compound & symmetry & system & functional & near-Fermi-level density of states (DOS, window half-width ≈ 0.4 eV) [states/eV per atom] \\
\hline
WMoS$_{2}$Te$_{2}$ & #6 & Sb atom occupying a S lattice site (site 4 of 4), 12.5% Sb-doped & DFT-LDA & 0.324 \\
HfZr$_{7}$C$_{8}$ & #12 & - & r2SCAN+rVV10 & 0.138 \\